First-principles data

DD-r2SCANH run on Rb2Al2BiAsH2 (Pm, No. 6), (3,3) superlattice finished: calculated band gap = 2.22 eV
DFT-r2SCAN run on SrLaAu4Sn4 (P4mm, No. 99), (1,1) superlattice finished: volume per atom = 24.9 A^3/atom